Calculated properties

[PBE] layered perovskite Sr2MoO4 (I4/mmm), +1.6% biaxial strain in the (100) plane: mean density of states in a window of roughly ±0.2 eV centred on EF = 0.351 states/eV per atom
[PBE] KCaBr2I (Pmma): D_calc = 2.988 g/cm³, mean NN distance = 3.025 Å, lattice constant a = 8.427 Å, unit-cell parameter b = 5.684 Å, c = 8.488 Å, average distance from the K site to its 11 nearest neighbors = 4.089 Å